DFT results

HfCoSi (space group Pnma) | r²SCAN | quadrupole coupling size (Co) 37.8 MHz | highest NQR line (Co) 7.43 MHz | field gradient Vzz (Si) -1.50 ×10²¹ V/m² | field gradient's asymmetry (Si) 0.99
NaMnI4 (space group C2/m) | r²SCAN+U+rVV10 | site moments (Mn) 4.36 μB
LuNi4B (space group P6/mmm) | r²SCAN | absorption of a small sphere in water (400 to 700 nm) 16 μm²/μm³ | absorption of a small sphere in water (700 to 1350 nm) 4.5 μm²/μm³
H2BOF3 (space group P21/c) | r²SCAN with spin–orbit coupling | valence spin splitting 0.00 meV | valence spin splitting coefficient α 0.00 eV Å | conduction spin splitting 0.00 meV | conduction spin splitting coefficient α 0.00 eV Å
NaCu2AsS4 (space group I-42m) | r²SCAN with spin–orbit coupling | valence spin splitting 10 meV | valence spin splitting coefficient α 0.16 eV Å | conduction spin splitting 0.00 meV
hP12-WB2 (space group P63/mmc) | r²SCAN | colour CIELAB (L*) 75 | colour CIELAB (a*) 3 | colour CIELAB (b*) 6 | colour CIELAB (C*) 6
Cs2LiGeBr5 (space group Cmc21) | r²SCAN+rVV10 | electron effective mass 0.79 m_e
GdOsIrSi2 (space group I-4m2) | r²SCAN | states at the Fermi level per eV per atom of its element (Gd 5d) 0.42 | states at the Fermi level per eV per atom of its element (Gd 4f) 0.042 | states at the Fermi level per eV per atom of its element (Os 5d) 0.35 | states at the Fermi level per eV per atom of its element (Ir 5d) 0.20 | states at the Fermi level per eV per atom of its element (Si 3p) 0.12
Na3TaSe2S2 (space group Fmm2) | r²SCAN+rVV10 shifted to the HSE06 gap | computed onset above band gap 0.04 eV | onset of direct absorption at 10 per μm 3.11 eV | direct absorption at 589 nm 0.00 per μm | efficiency of an ideal solar cell 0.5 μm thick by direct absorption 8.3 %
LaNiRhSnP (space group P4/nmm) | r²SCAN | mean Bader charge (La) 1.54 e | mean Bader charge (Ni) -0.53 e | mean Bader charge (Rh) -0.30 e | mean Bader charge (Sn) -0.10 e | mean Bader charge (P) -0.61 e
Y6RhGa2 (space group P-62m) | r²SCAN | permittivity at 633 nm (ε1) -0.51 | permittivity at 633 nm (ε2) 12
BaSr2Al2As4 (space group C2/m) | r²SCAN+rVV10 | electron effective mass 0.34 m_e